DFT results

* pristine Si(001)(2×1), band of the antisymmetric deformation of SiH3 bonded to Si (2 modes per cell) at the reacting site after the step SiH4(g) → SiH3* + H* (at the two atoms of one dimer (bare Si and bare Si)), computational cell 2.4 nm² in area: r2SCAN+rVV10 (remark: the product may have lower forms) intensity-weighted mean harmonic frequency 937 cm-1, harmonic frequency with H replaced by D 671 cm-1
* reaction Hf(MeCp)(NH2)* → Hf(MeCp)(NH)* + H* on Hf/N-terminated HfN(100): RPBE//rev-vdW-DF2 (remark: this method puts whole depositions too far uphill; the program warned about an electronic state) reaction energy with each species adsorbed separately -0.27 eV
* an isolated pair of neutral O and Os atoms, lowest electronic state found, head-on collision, by centre-of-mass energy: scalar-relativistic PBE0 (remark: not checked against measurements) minimum interatomic separation R_min in a collision at 300 eV 0.679 angstrom, minimum interatomic separation R_min in a collision at 1000 eV 0.4826 angstrom, minimum interatomic separation R_min in a collision at 3000 eV 0.3279 angstrom
* MFM capacitor at V = 0 (film: Pca21 Hf0.5Zr0.5O2 (111), both electrodes: Ru (0001)), 6 cation planes thick, ordered alloy, hcp Ru strained to fit the film, abrupt single-domain model, polarization counted from cubic fluorite, with 1/2 F added for each outermost cation at its top interface, polarized away from the top interface, at the interface that the polarization points toward: r2SCAN+rVV10 (remark: not checked against measurements) areal density of Hf(film)–Ru(electrode) contacts 13.3 per nm², shortest contact distance between film Hf and electrode Ru atoms 2.97 angstrom, mean interfacial bond length between film Hf and electrode Ru 3.29 angstrom
* gaseous Si(CF3)Cl⁻, doublet, anion of: chloro(trifluoromethyl)silicon: ωB97X-D3(BJ) Hirshfeld charge q(Si) -0.28 e, sum of Hirshfeld atomic charges over the CF3 group -0.40 e, Hirshfeld charge q(Cl) -0.32 e, Hirshfeld spin density on Si 0.81, Hirshfeld spin on the CF3 fragment 0.11, Hirshfeld spin density on Cl 0.08
* orthorhombic GeSe, Zn interstitial defect (Zn_i): DD-RSH-CAM (remark: a lower state may be missing; this method missed its lab check) (+2/0) transition level above the valence band 0.69 eV, (+2/0) transition level below the conduction band 0.60 eV
* the reaction Ti(N(CH3)2)2Cl2* → Ti(N(CH3)2)Cl2* + N(CH3)2* on N/Ti-terminated TiN(100): optB88-vdW//rev-vdW-DF2 (remark: the same calculation in rev-vdW-DF2 missed its lab check) reaction barrier measured from the adsorbed reactant 1.62 eV, ETS relative to the gas-phase reactant -2.00 eV
* amorphous oxide of In and Ga in the atomic ratio 3:1, In atom (bonded to 5 O; to 6 O without the defect; 3.61 Å from the defect) at interstitial H (charge -1; as H on metal; nearest metals In at 1.8 Å, In at 2.0 Å, Ga at 2.4 Å, In at 2.9 Å and In at 3.5 Å): LAK on r2SCAN geometries (remark: such values missed their lab check, which had only other elements; a learned potential made the glass; usually not the lowest form at this charge; includes a lasting rearrangement of the glass) ¹¹⁵In quadrupolar coupling constant C_Q -226 MHz
* aqueous Si-O scission with OH⁻ as the etching species (Si(OH)2F-OSiH3 cluster for SiO2), 1 M etchant, 3 more waters treated explicitly, associative channel: B3LYP-D4/C-PCM (remark: this method missed its lab check) Gibbs free energy at 25 °C of the upper point relative to the lower point (points taken from the ωB97M-V barrier) 66.7 kJ/mol
* pristine NiAl (110) facet, Al atom (bonded to C and 2 Cl, and to Ni of the surface) of intact adsorbed AlMeCl2, adsorbed at a surface density of 1.08 × 10¹⁴ per cm²: RPBE ΔSCF on r2SCAN+rVV10 geometries (remark: its lab check passed, but had no case like this) ΔEB(Al 2p3/2) relative to the substrate line 0.83 eV
* MoO(NH)Cl4* dissociation to MoOCl4* + NH* on β-Mo2N(001) (Mo/N termination): optB88-vdW//rev-vdW-DF2 (remark: the same calculation in rev-vdW-DF2 missed its lab check) reaction barrier measured from the adsorbed reactant 0.44 eV
* Bi substitutional at the In site of freestanding single-layer InSe: dielectric-dependent range-separated hybrid r2SCAN (remark: such values missed their lab check) (0/-1) acceptor level above the valence band 2.91 eV, (0/-1) acceptor level below the conduction band 0.27 eV, (0/-1) charge transition level relative to the vacuum level -4.04 eV
* interstitial H in amorphous InGaZnO4 of low density (4.75 g/cm³), charge -1, as a hydroxyl whose O is bonded to Zn at 1.93 Å, In at 2.06 Å, with the next O 2.22 Å from H: r²SCAN (remark: a learned potential made the glass; this method's wavenumbers just missed their lab check) ω(O-H), harmonic stretch 3609 cm-1, O–H bond distance 0.972 angstrom, Bader charge of the hydrogen atom 0.61 e
* HfZrO4 (space group Pc), missing O atom (v_O), polar orthorhombic phase, Hf and Zr in alternate (001) planes, charge +1, spin 1/2, on the O site with 1 Hf and 2 Zr at a mean 2.11 Å, about C1 symmetry, nucleus: Zr with 6 O at 2.10 to 2.22 Å, with the most spin: HSE f-projected spin magnetization within the atom's PAW sphere 0.001 electrons
* amorphous HfO2 with 6.7 OH per nm², reaction O-H* + HfCl4 → O-HfCl3* + HCl at a full inhibitor layer of hexanethiol (bound by HexSH + OH* → C6H13S* + H2O; 4.2 per nm²), less one molecule per cell,, 1.19 nm² cell: optB88-vdW//r2SCAN+rVV10 (remark: not checked against measurements; one patch of a glass that a learned potential made) final-state energy with products adsorbed, relative to reactants at infinite separation -1.26 eV
* bare C54-TiSi2(001), surface Ti atom (bonded to 8 Si, and to C of the adsorbate; level with the adsorbate-free surface's top heavy atom) beside reacted SiHMe3 (split into C3H9Si (on Si and Ti) and H (on Si and Ti)), coverage 0.64 per nm²: r2SCAN ΔSCF on r2SCAN+rVV10 geometries (remark: its lab check passed, but had no case like this; the thin slab distorts; the surface is metastable, as it has a lower form; other products may be lower) ΔEB(Ti 2p3/2) relative to the substrate line 0.59 eV, Ti 2p3/2 XPS shift due to initial-state effects, measured from the substrate's own peak 1.03 eV, final-state relaxation term in BE(Ti 2p3/2) − BE(substrate Ti 2p3/2) -0.44 eV
* MgO (space group Fm-3m), Cr on Mg's site, in its lowest form at each charge: DD-r2SCAN (remark: the supercell may bias an open shell's anisotropy; not checked against measurements) lowest eigenvalue of the elastic dipole tensor in charge state 0 (positive for lattice expansion) 1.4 eV, intermediate eigenvalue of the elastic dipole tensor in charge state 0 (positive for lattice expansion) 1.4 eV, largest eigenvalue of the defect force-dipole tensor at charge 0 (positive when the defect expands the lattice) 8.1 eV
* wurtzite AlN with Ca on 25% of the cation sites and Si on 25% of the cation sites, stress-free, one quasi-random Al24Ca12Si12N48 cell: r2SCAN+rVV10 (remark: this method missed its lab check) in-plane optical dielectric constant (perpendicular to c) 4.61, ion-clamped dielectric constant parallel to c 4.67
* Al-doped 4H-SiC (P6₃mc, 1.3×10²¹ cm⁻³, 2.78% of Si sites substituted), periodic supercell, dopant charge state q = 0, h site next to 4 C, undoped r2SCAN cell parameters, site point group 3m, SOC not included: TASK on r2SCAN geometries (remark: not checked against measurements; another form is close in energy, and other methods may prefer it) root-mean-square matrix element for hole scattering by dopants, multiplied by the cell volume, at wavevector transfer 0.79 Å⁻¹ and 0.27 eV from the band edge 68 eV Å³
* dissociation of adsorbed CH3CH2CH3 into CH3CHCH3* and H* on Al-terminated Al3Ti(110): RPBE//rev-vdW-DF2 ETS relative to the gas-phase reactant 1.95 eV
* one As atom filling a single Co vacancy 2.1 Å beneath the Al/Co-terminated (110) facet of CoAl: rev-vdW-DF2 (remark: metastable, as a structure with a displaced host atom lies over 1 eV lower) height h of As above the top atoms of the bare surface -1.57 angstrom, As off-centering distance 0.61 angstrom, d_min(As–Co) 2.39 angstrom, d_min(As–Al) 2.54 angstrom, Bader effective charge of As -1.06 e, Δr_max (host atoms) 0.67 angstrom
* gas-phase dissociative electron attachment e⁻ + MoCpMe → MoMe⁻ + Cp: PBE0-D3(BJ)//ωB97X-D3(BJ) (remark: not checked against measurements) 0 K thermochemical threshold energy 2.79 eV
* amorphous phase of In-Ga-Zn-O with 1:2:1 cation stoichiometry, Zn atom (bonded to 4 O; 3.77 Å from the defect) at interstitial H (charge -1; as H on metal; nearest metals Zn at 1.8 Å, In at 1.9 Å, Zn at 2.8 Å, Ga at 3.0 Å and Zn at 3.2 Å): LAK on r2SCAN geometries (remark: such values missed their lab check; a learned potential made the glass; usually not the lowest form at this charge; includes a lasting rearrangement of the glass) QCC C_Q for Zn-67 -13.4 MHz
* AlCl3 on clean RuAl(110), molecular adsorbate, areal density 1.00 nm⁻²: r2SCAN+rVV10 (remark: at best metastable, as a reacted form is lower in r2SCAN+rVV10) adsorbate-induced work-function shift, Δφ 0.32 eV
* otherwise H-saturated 4H-SiC(0001), reaction CH3Cl(g) → CH3* + Cl* (dissociative adsorption) at two neighbouring top atoms (bare Si and bare Si), slab model with a 0.98 nm² lateral cell: r2SCAN+rVV10 (remark: not checked against measurements; its electronic state is in doubt) binding energy before reaction (negative if bound) -0.30 eV, energy of the product relative to the separated reactants -4.91 eV
* a (100) superlattice of rutile TiO2 and GeO2, 3 and 3 cation planes in turn, stress-free, space group P2/m, the ideal rutile cell's axes: GGA-PBEsol (remark: the same calculation in PBEsol on the r2SCAN+rVV10 structure missed its lab check) optical dielectric constant along the a axis 5.55, high-frequency dielectric constant along b 5.71, ε^∞_cc 6.82
* (O2)_i in amorphous In–Ga–Zn–O (In:Ga:Zn = 2:3:1), at a void-edge site hosting molecular O2 (S = 1) at q = 0, neither O coordinated to a metal: HISS (remark: a learned potential made the glass; not checked against measurements, and a related check on crystals missed; one site in one model) (0/-2) transition level below the conduction band 1.10 eV
* near-interfacial V_O in an amorphous Al2O3/InGaZn4O7 bilayer, both layers amorphous, 6.7 Å into the amorphous InGaZn4O7 from interface 2, total charge 0, reaction: the O vacancy + H2 → 2 H on its cations: RPBE (remark: one path at one site in one model; not checked against measurements) ΔEIS vs. neutral site + H2(g) 1.20 eV, ΔETS vs. neutral site + H2(g) 1.95 eV
* reaction Ni(iPr-dad)2* → Ni(CH3CH(CH3)NCHCHNC(CH3)CH3)(iPr-dad)* + H* on Ni/Si-terminated NiSi(111), iPr-dad: 1,4-diisopropyl-1,4-diazabutadiene: r2SCAN+rVV10//rev-vdW-DF2 (remark: this method puts whole depositions too far uphill) reaction energy with each species adsorbed separately -2.82 eV
* interstitial S at the 52.2° Σ75 asymmetric GB in bcc Mo with (3 -4 0)/(2 -11 10) planes, MLIP stability rank 2/93 (rank 1 most stable), solute coverage 0.67 atoms/nm²: PBEsol + Landauer transport (remark: the same calculation in r2SCAN missed its lab check on pure metals' clean boundaries) excess specific resistance relative to the clean boundary 0.022 fΩ m², specific resistance 0.928 fΩ m², mean electron reflectance with the (3 -4 0) grain as the incident side 53.4 %, mean electron reflectance with the (2 -11 10) grain as the incident side 52.7 %, ballistic Landauer conductance per unit area 0.5711 ×10¹⁵ S/m²
* MoSi2 (space group I4/mmm), free-standing (001) nanofilm (thickness 0.78 nm), slab of 6 atomic layers cleaved to leave Si 1.29 Å above the underlying Mo plane on each face, upper face carrying an ordered array of 9.7 N adatoms per nm²: PBEsol on rescaled r2SCAN geometries density of states at the Fermi energy per conductor atom 0.582 states/(eV atom)
* gaseous SF4Br, name: bromotetrafluorosulfur: ωB97M-V//ωB97X-D3(BJ) (remark: not checked against measurements; a species has a lower, rearranged form; the neutral has a lower form) VIE 10.90 eV, IP_ad (cation is a complex of weakly interacting fragments) 8.41 eV, EA_vert 2.55 eV, AEA 4.90 eV